Calculated properties

When a (101)-oriented surface of Nb5AlSn2 (I4/mcm, No. 140) (slab thickness = 11.6 Å) is calculated with HSE06, the calculated band gap is 0.00 eV.